{"compound": "ScIn2GaO6", "space_group": "R3", "system": "neutral In-on-Ga antisite, 40-atom cell", "method": "GGA-PBEsol", "average outward displacement of the defect's nearest neighbors [angstrom]": 0.115, "greatest distance moved by any host atom [angstrom]": 0.156}
{"compound": "Sb2Se2Te", "space_group": "R-3m, No. 166", "system": "neutral antisite Te on the Se sublattice (TeSe), 35-atom cell", "method": "PBE+D3(BJ)", "average outward displacement of the defect's nearest neighbors [angstrom]": 0.055, "greatest distance moved by any host atom [angstrom]": 0.062}
{"compound": "TiNbCN", "space_group": "P4/mmm, No. 123", "system": "neutral vacancy on the C sublattice (VC), 32-atom cell", "method": "r²SCAN", "average outward displacement of the defect's nearest neighbors [angstrom]": 0.069, "greatest distance moved by any host atom [angstrom]": 0.071}
{"compound": "CdGa2SnO6", "space_group": "P-3m1", "system": "neutral Ga vacancy, 30-atom cell", "method": "GGA-PBEsol", "average outward displacement of the defect's nearest neighbors [angstrom]": 0.237, "greatest distance moved by any host atom [angstrom]": 0.954}
{"compound": "W2MoSi6", "space_group": "C222, No. 21", "system": "neutral antisite W on the Mo sublattice (WMo), 36-atom cell", "method": "GGA-PBEsol", "average outward displacement of the defect's nearest neighbors [angstrom]": 0.004, "greatest distance moved by any host atom [angstrom]": 0.007}
{"compound": "HfGeO4", "space_group": "Cmmm", "system": "neutral Hf vacancy, 24-atom cell", "method": "GGA-PBEsol", "average outward displacement of the defect's nearest neighbors [angstrom]": 0.100, "greatest distance moved by any host atom [angstrom]": 0.204}
{"compound": "HfZr4C2N3", "space_group": "Cm, No. 8", "system": "neutral vacancy on the Zr sublattice (VZr) (site 3 of 4), 30-atom cell", "method": "GGA-PBE", "average outward displacement of the defect's nearest neighbors [angstrom]": 0.114, "greatest distance moved by any host atom [angstrom]": 0.128}
{"compound": "TaMoN2", "space_group": "P-3m1", "system": "neutral N vacancy, 36-atom cell", "method": "GGA-PBEsol", "average outward displacement of the defect's nearest neighbors [angstrom]": 0.016, "greatest distance moved by any host atom [angstrom]": 0.020}
{"compound": "cubic perovskite BaMoO3", "space_group": "Pm-3m", "system": "neutral Ba vacancy, 35-atom cell", "method": "r²SCAN", "average outward displacement of the defect's nearest neighbors [angstrom]": 0.017, "greatest distance moved by any host atom [angstrom]": 0.052}
{"compound": "Ga3BP3Sb", "space_group": "P3m1", "system": "neutral B vacancy, 32-atom cell", "method": "GGA-PBEsol", "average outward displacement of the defect's nearest neighbors [angstrom]": -0.203, "greatest distance moved by any host atom [angstrom]": 1.629}
{"compound": "Tl3AsSe2S", "space_group": "Cm, No. 8", "system": "neutral antisite S on the Se sublattice (SSe), 28-atom cell", "method": "GGA-PBE", "average outward displacement of the defect's nearest neighbors [angstrom]": -0.088, "greatest distance moved by any host atom [angstrom]": 0.088}
{"compound": "ZnPS3", "space_group": "C2/m, No. 12", "system": "neutral antisite S on the P sublattice (SP), 30-atom cell", "method": "PBE+D3(BJ)", "average outward displacement of the defect's nearest neighbors [angstrom]": 0.094, "greatest distance moved by any host atom [angstrom]": 0.197}